First-principles data

When the reaction Ru(acac)3 → Ru(acac)2* + acac* (Ru(acac)3 = tris(acetylacetonato)ruthenium) at a full inhibitor layer of bis(dimethylamino)dimethylsilane (bound by SiMe2(NMe2)2 → SiC6H17N2* + ½ H2; 1.9 per nm²), less one molecule per cell, on bare Ru(0001) (1.57 nm² cell) is calculated with optB88-vdW//r²SCAN+rVV10 (remark: not checked against measurements), the final-state energy with products adsorbed, relative to reactants at infinite separation is -1.39 eV.
We ran r²SCAN+rVV10 on the reaction C3H9OSi* + H2O → C3H10OSi + OH* at a full inhibitor layer of (dimethylamino)trimethylsilane (bound by SiMe3(NMe2) + H* → SiC3H9* + C2H7N; 2.8 per nm²) on wurtzite-structure (B4) CoO(0001) with 5.7 bridging OH per nm², standing in for the native oxide of cobalt (1.40 nm² cell) and found that its bond distance of the new O-Co bond in the final state is 2.20 Å.
When the reaction [C4H9S]* + Ru(acac)2(CO)2 → [C4H9S]Ru(acac)2(CO)* + CO (Ru(acac)2(CO)2 = bis(acetylacetonato)dicarbonylruthenium) at a full inhibitor layer of butanethiol (bound by BuSH → C4H9S* + ½ H2; 5.6 per nm²), less one molecule per cell, on bare (100) face of TiN (1.78 nm² cell, gas at 10 Pa) is calculated with transition-state theory on rev-vdW-DF2//r²SCAN+rVV10 (remark: not checked against measurements; a higher saddle may lie on the way; a structure isn't fully relaxed; from a constrained structure, not a true saddle; its electronic state is in doubt; the products lie above the transition state; the reference layer relaxed to a lower form; with estimated vibrations), the activation energy of the reaction from the adsorbed state, from the local Arrhenius slope at 250 °C is 3.35 eV and the log10 of the rate constant from the adsorbed state in s⁻¹ at 250 °C is -22.5.
When the reaction [C8H18O3P]* + Mo(CO)6 → [C8H18O3P]Mo(CO)5* + CO at a full inhibitor layer of octylphosphonic acid (bound by OctPO3H2 + OH* → PC8H18O3* + H2O; 4.1 per nm²), less one molecule per cell, on amorphous SiO2 with 4.1 OH per 100 Å² of surface (1.45 nm² cell) is calculated with rev-vdW-DF2//r²SCAN+rVV10 (remark: not checked against measurements; an unconfirmed saddle; one patch of a glass that a learned potential made; the reference layer relaxed to a lower form; the slab has a lower form), the apparent activation energy relative to the separated reactants is 1.59 eV and the reaction barrier from the adsorbed state is 2.02 eV.
We ran transition-state theory on r²SCAN+rVV10 on the reaction C2F3O2* + H2O → CF3COOH + OH* at a full inhibitor layer of CF3COOH (bound by CF3COOH + OH* → C2O2F3* + H2O; 4.2 per nm²) on amorphous HfO2 with 6.7 OH per 100 Å² of surface (1.19 nm² cell, gas at 10 Pa) (remark: this method missed its lab check on layers' densities and losses; a higher saddle may lie on the way; an upper limit; one patch of a glass that a learned potential made; the loss may only thin the layer) and found that its log10(r_net / s⁻¹) per site at 150 °C, competing reactions neglected is -9.4, its log10(r_net / s⁻¹) per site at 250 °C, competing reactions neglected is -4.8, its log10(r_net / s⁻¹) per site at 350 °C, competing reactions neglected is -3.0 and its log10(r_net / s⁻¹) per site at 450 °C, competing reactions neglected is -2.2.
We ran transition-state theory on r²SCAN+rVV10 on tricarbonyl(cycloheptatriene)molybdenum adsorbed on a full inhibitor layer of aniline (bound by aniline → C6H6N* + ½ H2; 2.7 per nm²), less one molecule per cell, on bare W(110) (1.48 nm² cell) (remark: not checked against measurements; with estimated vibrations) and found that its Arrhenius activation energy of molecular desorption at 250 °C is 1.65 eV, its lg(A/s⁻¹) for desorption of the undissociated molecule, T = 250 °C is 21.6, its log10(k_des/s⁻¹) for molecular desorption at 150 °C is 1.9, its log10(k_des/s⁻¹) for molecular desorption at 250 °C is 5.7 and its log10(k_des/s⁻¹) for molecular desorption at 350 °C is 8.2.
We ran r²SCAN+rVV10 on the reaction HfCl4 → HfCl3* + Cl* at a full inhibitor layer of aniline (bound by aniline → aniline*; 0.9 per nm²) on amorphous Al2O3 with 7.2 × 10¹⁴ F atoms/cm² (1.11 nm² cell) (remark: one patch of a glass that a learned potential made; the slab has a lower form) and found that its Bader charge on the reacting Al atom in the transition state is 2.59 e, its Bader charge on the reacting F atom in the transition state is -0.86 e, its Bader charge on the reacting Hf atom in the transition state is 2.55 e and its Bader charge on the reacting Cl atom in the transition state is -0.70 e.
When the reaction C5H13O2Si* + H2 → C5H14O2Si + H* at a full inhibitor layer of trimethoxy(propyl)silane (bound by Si(nPr)(OMe)3 + H* → SiC5H13O2* + CH4O; 2.0 per nm²) on amorphous WO3 with 4.1 OH/nm² (model of the native oxide on W) (1.46 nm² cell) is calculated with optB88-vdW//r²SCAN+rVV10 (remark: r2SCAN+rVV10 missed its lab check on layers' densities and losses; one patch of a glass that a learned potential made; the saddle covers only part of the step), the reaction barrier from the adsorbed state is 2.53 eV and the apparent activation energy relative to the separated reactants is 2.44 eV.
When the reaction AlEt3 → C6H14Al* + H* (by C-H scission; AlEt3 = triethylaluminium) at a full inhibitor layer of aniline (bound by aniline → C6H6N* + ½ H2; 5.4 per nm²) on Cu(111) (clean surface) (1.48 nm² cell, gas at 10 Pa) is calculated with transition-state theory on r²SCAN+rVV10 (remark: not checked against measurements; from a constrained structure, not a true saddle; the final products' energy is unknown; with estimated vibrations), the log10(r_net / s⁻¹) per site at 150 °C, competing reactions neglected is -43.0, the log10(r_net / s⁻¹) per site at 250 °C, competing reactions neglected is -35.0 and the log10(r_net / s⁻¹) per site at 350 °C, competing reactions neglected is -29.5.
We ran transition-state theory on optB88-vdW//r²SCAN+rVV10 on the reaction O-[C6H11]* + Ru(EtCp)2 → O-Ru(EtCp)* + [C6H11]EtCp (Ru(EtCp)2 = bis(ethylcyclopentadienyl)ruthenium) at a full inhibitor layer of 3-hexyne (bound by hexyne + H* → C6H11*; 2.7 per nm²), less one molecule per cell, on native oxide of molybdenum, modeled as amorphous MoO3 with 4.1 OH per nm² (1.46 nm² cell, gas at 10 Pa) (remark: not checked against measurements; one patch of a glass that a learned potential made; with estimated vibrations) and found that its log10 of the rate constant from the adsorbed state in s⁻¹ at 250 °C is -21.2.
We ran rev-vdW-DF2//r²SCAN+rVV10 on the reaction N-H* + Ru(dmbd)(CO)3 → N-Ru(CO)3(dmbd·H)* (Ru(dmbd)(CO)3 = tricarbonyl(2,3-dimethylbutadiene)ruthenium) on Si3N4 (amorphous, 4.3 F and 4.3 NH per nm² of surface) (1.16 nm² cell) (remark: r2SCAN+rVV10 missed its lab check on barriers; its edge-sharing tetrahedra may be unusually reactive; one patch of a glass that a learned potential made; the slab has a lower form) and found that its reaction barrier from the adsorbed state is 1.89 eV and its apparent activation energy relative to the separated reactants is 1.20 eV.
We ran HSE06-D3(BJ)//r²SCAN+rVV10 on the reaction Ru(dmbd)(CO)3 → Ru(dmbd)(CO)2* + CO (Ru(dmbd)(CO)3 = tricarbonyl(2,3-dimethylbutadiene)ruthenium) on a-Si2N2O (NH2: 1.7 nm⁻², OH: 3.4 nm⁻², NH: 3.4 nm⁻²) (1.18 nm² cell) (remark: not checked against measurements; its edge-sharing tetrahedra may be unusually reactive; one patch of a glass that a learned potential made; the slab has a lower form) and found that its final-state energy with products adsorbed, relative to reactants at infinite separation is 0.56 eV, its overall reaction energy, separated reactants to separated products is 0.80 eV and its by-product desorption energy is 0.23 eV.